Simulation summary

Sc2Al2Ge2C [I4/mmm, tetragonal]
functional: r2SCAN meta-GGA
avg. Bader vol. (Sc): 11.3 Å3
avg. Bader vol. (Al): 5.7 Å3
avg. Bader vol. (Ge): 30.8 Å3
avg. Bader vol. (C): 17.1 Å3

C7H9Cl4Hg2NO [P-1, triclinic]
functional: r2SCAN+rVV10
avg. Bader vol. (N): 13.0 Å3
avg. Bader vol. (H): 5.7 Å3
avg. Bader vol. (Hg): 21.5 Å3
avg. Bader vol. (C): 9.8 Å3
avg. Bader vol. (O): 15.8 Å3
avg. Bader vol. (Cl): 30.3 Å3

C9H13N5O6 [P-1, triclinic]
functional: r2SCAN+rVV10
avg. Bader vol. (C): 8.0 Å3
avg. Bader vol. (H): 4.1 Å3
avg. Bader vol. (O): 16.3 Å3
avg. Bader vol. (N): 11.6 Å3

Ti2CuAs3 [P-4m2, tetragonal]
functional: r2SCAN meta-GGA
avg. Bader vol. (Ti): 10.0 Å3
avg. Bader vol. (Cu): 13.2 Å3
avg. Bader vol. (As): 21.1 Å3

Mg2Al [C2/m]
functional: r2SCAN meta-GGA
avg. Bader vol. (Mg): 13.9 Å3
avg. Bader vol. (Al): 33.1 Å3

Sr3Au2Zn2P4 [P-3m1, trigonal]
functional: r2SCAN meta-GGA
avg. Bader vol. (Sr): 18.4 Å3
avg. Bader vol. (Au): 25.4 Å3
avg. Bader vol. (Zn): 15.6 Å3
avg. Bader vol. (P): 26.6 Å3

Y2Au4Zn5 [Fmmm, orthorhombic]
functional: r2SCAN meta-GGA
avg. Bader vol. (Y): 16.5 Å3
avg. Bader vol. (Au): 23.8 Å3
avg. Bader vol. (Zn): 15.8 Å3

BiAuF8 [P21/m, monoclinic]
functional: r2SCAN+rVV10
avg. Bader vol. (Bi): 15.8 Å3
avg. Bader vol. (Au): 11.4 Å3
avg. Bader vol. (F): 14.0 Å3

Cs2MgTiTe4 [Fddd]
functional: r2SCAN+rVV10
avg. Bader vol. (Cs): 42.1 Å3
avg. Bader vol. (Mg): 7.1 Å3
avg. Bader vol. (Ti): 12.5 Å3
avg. Bader vol. (Te): 56.1 Å3

TaMnFeIr [F-43m, cubic]
functional: r2SCAN meta-GGA
avg. Bader vol. (Ta): 13.0 Å3
avg. Bader vol. (Mn): 10.6 Å3
avg. Bader vol. (Fe): 12.7 Å3
avg. Bader vol. (Ir): 20.7 Å3

La12Pd5In [Immm]
functional: r2SCAN meta-GGA
avg. Bader vol. (La): 30.0 Å3
avg. Bader vol. (Pd): 30.0 Å3
avg. Bader vol. (In): 47.0 Å3

K8P2Po [Immm]
functional: r2SCAN+rVV10
avg. Bader vol. (K): 24.3 Å3
avg. Bader vol. (P): 57.4 Å3
avg. Bader vol. (Po): 68.9 Å3

CaRhPtAl5 [Imm2, orthorhombic]
functional: r2SCAN meta-GGA
avg. Bader vol. (Ca): 14.4 Å3
avg. Bader vol. (Rh): 36.6 Å3
avg. Bader vol. (Pt): 38.3 Å3
avg. Bader vol. (Al): 11.0 Å3

BC9N2Br2Cl5F2 [P-1, triclinic]
functional: r2SCAN+rVV10
avg. Bader vol. (B): 1.2 Å3
avg. Bader vol. (C): 8.7 Å3
avg. Bader vol. (N): 11.6 Å3
avg. Bader vol. (Br): 32.6 Å3
avg. Bader vol. (Cl): 27.8 Å3
avg. Bader vol. (F): 16.3 Å3

C8H16CuN2O5 [Pmmn]
functional: r2SCAN+rVV10
avg. Bader vol. (N): 8.2 Å3
avg. Bader vol. (H): 5.1 Å3
avg. Bader vol. (Cu): 10.9 Å3
avg. Bader vol. (C): 7.1 Å3
avg. Bader vol. (O): 16.4 Å3

SrGaS3 [P-1, triclinic]
functional: r2SCAN meta-GGA
avg. Bader vol. (Sr): 19.8 Å3
avg. Bader vol. (Ga): 12.3 Å3
avg. Bader vol. (S): 29.3 Å3